With r²SCAN+D3(BJ), we obtain for Au5HI4 (I4/mmm, #139) a hole mass (harmonic mean over directions) of 0.361 m_e.